Computed values

[r2SCAN] Pb substituting for Pd in amorphous Pd₇₈Cu₆Si₁₆, arithmetic mean over sites (remark: this method missed its lab check; a learned potential made the glass; only 1 site gave a value; sites were chosen for an easy hop of the host's atom): ΔQ relative to Pd self-diffusion (ΔE_m − E_b, vacancy mechanism, E_b > 0 for attraction) = -0.25 eV